{"compound": "(111)-oriented silicon in which every top surface atom carries one F atom", "system": "etch step (*Si)SiF3 + H2O(g) → *SiH + SiF3(OH)(g) (H2O breaking the last Si-Si back bond; once the site has reacted with 2 F2), A_cell = 1.15 nm²", "method": "HSE06-D3(BJ)//r2SCAN+rVV10", "remark": "an adsorbed atom starts beneath the surface; its k-points omit Γ, so the gap may be too wide; may include the relief of strain in an etched pit; other bonds change too", "theoretical thin-slab band gap including surface states after the reaction step and removal of any gaseous product [eV]": 1.91, "position of the slab's highest occupied electronic level after the step and loss of any gaseous product (vacuum level set to zero) [eV]": -7.26, "lowest unoccupied energy level of the slab relative to vacuum after the reaction step and removal of any gaseous product [eV]": -5.35}